Co2Zn intermetallic in I4/mmm, no. 139 by r2SCAN → ωp 7.01 eV, √⟨v_F²⟩ 5.31 ×10⁵ m/s, product of resistivity and mean free path 7.63 ×10⁻¹⁶ Ω m², minimum plasma frequency 6.85 eV, highest plasma frequency ωp in any direction 7.09 eV, resistivity × MFP along the best axis 6.69 ×10⁻¹⁶ Ω m²
TaCo2Zn intermetallic in Fm-3m, no. 225 by r2SCAN → ωp 3.76 eV, √⟨v_F²⟩ 5.11 ×10⁵ m/s, product of resistivity and mean free path 18.3 ×10⁻¹⁶ Ω m²
Ta7Nb2Rh2 intermetallic in P-1, no. 2 by r2SCAN → ωp 3.47 eV, √⟨v_F²⟩ 3.23 ×10⁵ m/s, product of resistivity and mean free path 14.4 ×10⁻¹⁶ Ω m², minimum plasma frequency 3.30 eV, highest plasma frequency ωp in any direction 3.60 eV, resistivity × MFP along the best axis 13.5 ×10⁻¹⁶ Ω m²
MgAgGa intermetallic in P-62m, no. 189 by r2SCAN → ωp 5.61 eV, √⟨v_F²⟩ 8.68 ×10⁵ m/s, product of resistivity and mean free path 15.0 ×10⁻¹⁶ Ω m², minimum plasma frequency 5.21 eV, highest plasma frequency ωp in any direction 6.33 eV, resistivity × MFP along the best axis 11.7 ×10⁻¹⁶ Ω m²
Y2IrAu intermetallic in Fm-3m, no. 225 by r2SCAN → ωp 5.73 eV, √⟨v_F²⟩ 7.17 ×10⁵ m/s, product of resistivity and mean free path 11.1 ×10⁻¹⁶ Ω m²
CaAuBi2 intermetallic in P4/nmm, no. 129 by r2SCAN+rVV10 → ωp 4.74 eV, √⟨v_F²⟩ 7.32 ×10⁵ m/s, product of resistivity and mean free path 17.1 ×10⁻¹⁶ Ω m², minimum plasma frequency 3.85 eV, highest plasma frequency ωp in any direction 5.12 eV, resistivity × MFP along the best axis 15.4 ×10⁻¹⁶ Ω m²
Ca6In5N in R-3c by r2SCAN → ωp 2.04 eV, √⟨v_F²⟩ 3.02 ×10⁵ m/s, product of resistivity and mean free path 40.0 ×10⁻¹⁶ Ω m², minimum plasma frequency 1.80 eV, highest plasma frequency ωp in any direction 2.44 eV, resistivity × MFP along the best axis 30.9 ×10⁻¹⁶ Ω m²
Y2Pd15Ag2 in R-3m by r2SCAN → ωp 3.58 eV, √⟨v_F²⟩ 2.79 ×10⁵ m/s, product of resistivity and mean free path 13.4 ×10⁻¹⁶ Ω m², minimum plasma frequency 3.54 eV, highest plasma frequency ωp in any direction 3.60 eV, resistivity × MFP along the best axis 12.8 ×10⁻¹⁶ Ω m²
Zr7Ir3 in P63mc by r2SCAN → ωp 1.73 eV, √⟨v_F²⟩ 1.70 ×10⁵ m/s, product of resistivity and mean free path 29.4 ×10⁻¹⁶ Ω m², minimum plasma frequency 1.67 eV, highest plasma frequency ωp in any direction 1.76 eV, resistivity × MFP along the best axis 29.3 ×10⁻¹⁶ Ω m²
Ca3Mg4Ga4 intermetallic in Immm, no. 71 by r2SCAN → ωp 3.86 eV, √⟨v_F²⟩ 4.82 ×10⁵ m/s, product of resistivity and mean free path 17.1 ×10⁻¹⁶ Ω m², minimum plasma frequency 3.41 eV, highest plasma frequency ωp in any direction 4.22 eV, resistivity × MFP along the best axis 14.0 ×10⁻¹⁶ Ω m²
TiMn3 in Cm by r2SCAN → ωp 0.96 eV, √⟨v_F²⟩ 0.91 ×10⁵ m/s, product of resistivity and mean free path 54.3 ×10⁻¹⁶ Ω m², minimum plasma frequency 0.81 eV, highest plasma frequency ωp in any direction 1.14 eV, resistivity × MFP along the best axis 42.3 ×10⁻¹⁶ Ω m²
OPY2 in Pmmn, no. 59 by r2SCAN → ωp 2.35 eV, √⟨v_F²⟩ 3.81 ×10⁵ m/s, product of resistivity and mean free path 35.4 ×10⁻¹⁶ Ω m², minimum plasma frequency 0.25 eV, highest plasma frequency ωp in any direction 3.43 eV, resistivity × MFP along the best axis 16.2 ×10⁻¹⁶ Ω m²